Calculated properties

Task: estimate the r²SCAN result for monoclinic strontium hexahydroxocuprate(II) [P2_1/c] (remark: the magnetic order is undecided).
Answer: net magnetization 0.00 μ_B/atom

Task: estimate the r²SCAN result for orthorhombic CaLi2 [Fddd].
Answer: net magnetization 0.00 μ_B/atom

Q: What does r²SCAN give for orthorhombic Al6Tc [Cmcm]?
A: The net magnetization is 0.00 μ_B/atom.

Q: What does r²SCAN+rVV10 give for trigonal Al2CaSi2 [P-3m1]?
A: The net magnetization is 0.00 μ_B/atom.